Calculated properties

single Ru adatom on θ-TaN(0001), with a full layer of NH in the places of the next N; rev-vdW-DF2 (remark: the adatom is metastable, as it's lower once it enters or rearranges the surface; it has partly or wholly broken a bond of the surface; an idealized termination); distance to the nearest H atom (at its lowest site): 1.64 Å; height above the clean surface's outermost atom (at its lowest site): 0.02 Å; Bader charge (at its lowest site): 0.73 e; magnitude of its Hirshfeld spin moment (at its lowest site): 0.86 μB
Cu/H/Ge(100)-(2×1) (single Cu adatom, one H per dimer atom); r2SCAN+rVV10 (remark: the adatom is metastable, as it's lower once it enters or rearranges the surface); distance to the nearest H atom (at its lowest site): 1.65 Å; height above the clean surface's outermost atom (at its lowest site): -1.87 Å; Bader charge (at its lowest site): 0.25 e; magnitude of its Hirshfeld spin moment (at its lowest site): 0.09 μB